- pristine (0001) facet of α-phase Al2O3, surface Al atom (bonded to 3 O, and to F of the adsorbate; 0.3 Å above the adsorbate-free surface's top heavy atom) beside intact adsorbed MoF6, θ = 0.73 nm⁻²: PBEsol ΔSCF on r²SCAN+rVV10 geometries (remark: its lab check passed, but had no case like this; partly dissociated, with a bond stretched by over 18%; its calibration, in a metal, may not carry over; at best metastable, as a reacted form is lower; a bond of the surface opens) Al 2p3/2 XPS binding energy referred to the vacuum level of the surface before adsorption and calibrated to a single measured peak 78.53 eV